crystal; space group; system; theory; remark; magnetization M [μ_B/atom]; measured
Mn₂Fe₅; P-1; (001) facet, film thickness 12.3 Å; HSE12s; -; 3.40; -
MnFeAl₂; Cmcm; (110) facet, film thickness 4.1 Å; r2SCAN meta-GGA; -; 1.44; -
In2MnTeO8; Cmmm; -; HSE06 hybrid DFT; -; 0.25; -
ilmenite NiTiO₃; -; (11-20) facet, film thickness 5.0 Å; HSE06 hybrid DFT; not the ground state; 0.40; -
MnAuAg; I4mm; -; HSEsol; -; 1.43; -
Mn₃Ge; Pm-3n; -; DFT-LDA; -; 0.37; Mn3Ge (D0_22, I4/mmm): saturation moment per atom = 0.23 μB (298 K, composition Mn3.4Ge)
Fe₂Co₂Al₇; C2/m; (100) facet, film thickness 8.9 Å; r2SCAN meta-GGA; -; 0.60; -
Cr₂Pd₃Pt₅; Pm; -; r2SCAN meta-GGA; not the ground state; 0.62; -
β-FeB; Pnma; (001) surface, 5.9 Å film; r2SCAN meta-GGA; -; 1.09; -
CoTeMoO₆; P2₁2₁2; -; LDA+U; not the ground state; 0.33; -
Fe2HfSi2; Pbcm; (010) surface, 6.9 Å film; r2SCAN meta-GGA; doubtful; 0.29; -
RuCoNi2; R-3m; (10-10) surface, 5.1 Å film; HSE06 hybrid DFT; -; 1.35; -
CeAl; -; (110) film, about 9 Å thick; DFT (PBEsol); -; 0.44; -
VFe₂Pt₂; -; thin (001)-oriented layer, thickness ≈ 8 Å, indexed as {110} in the underlying tetragonal cell, Ir substituted for the outermost Pt; vdW-DF-C09; doubtful; 0.93; -
MnPd4Cu4; -; (110) film, about 11 Å thick (on the ordered crystal's own axes), with Ag for the outermost Cu; r2SCAN meta-GGA; -; 0.51; -
Mn₂Co₂Ni₅; C2/m; -; TM; -; 1.51; -
Fe₄Co₃Pd; I4/mmm; (100) facet, film thickness 9.6 Å; r2SCAN meta-GGA; -; 2.28; -
Mn3Ir; Pm-3m; -; PBEsol+SOC; doubtful; 0.28; -
Fe₄Pt₃Ni; P4/mmm; -; HSE06 hybrid DFT; -; 1.84; -
CaMn2Bi2; P21/m; (010) surface, 8.1 Å film; r2SCAN meta-GGA; not the ground state; 1.61; -
Fe2Pt2Pd5; C2/m; (010) surface, 3.8 Å film; r2SCAN meta-GGA; -; 1.04; -
FePt₄; I4/m; -; r2SCAN-L; -; 0.86; -
LaFeSi₂; Cmcm; (001) facet, film thickness 4.0 Å; PBEsol+SOC; -; 0.40; -
Rh₇Ni₂; P-31m; -; r2SCAN+rVV10; -; 0.47; -
V₄AgS₈; I-4m2; (001) facet, film thickness 14.4 Å; r2SCAN+D3(BJ); -; 0.40; -
AmCl3; P63/m; -; r2SCAN+SOC; -; 1.45; -
Pt₂Cu; -; thin (0001)-oriented layer, t ≈ 13 Å, outermost Pt atoms replaced with Ni; HSE12s; -; 0.36; -
Cs4RuO4; I4/m; (001) surface, 11.8 Å film; HSE06 hybrid DFT; not the ground state; 0.22; -
CoCu₅Al₄; C2/m; (010) facet, film thickness 7.9 Å; r2SCAN meta-GGA; -; 0.14; -
Ti₄Co₃Pt; C2/m; -; HSE06 hybrid DFT; -; 0.61; -
Mn₂CoAl₂B₂; Cmmm; -; HSE06 hybrid DFT; doubtful: the run may have ended in a false, metastable or unconverged electronic or spin state; 0.22; -
CoO; P6₃mc; (10-10) facet, film thickness 14.9 Å; DFT (PBEsol); "not the ground state; doubtful"; 0.71; -